DFT results

[PBEsol] hydroxylated (101) face of α-cristobalite SiO₂ with 4.9 OH nm⁻² present as single silanols, band of the O-H stretch of hydrogen-bonded OH bonded to Si (the highest in wavenumber of 3 such; one mode per cell) at the reacting site after the step O-H* + Si(nPr)(OMe)3 → O-Si(OMe)3* + C3H8, cell area 1.6 nm² (remark: not checked against measurements; the product may have lower forms): IR intensity per cell from the dynamic dipole normal to the surface = 8.2 km/mol